r²SCAN+SOC gives ZrTi3N4 (I4/mmm) an E_f of -1.89 eV per atom.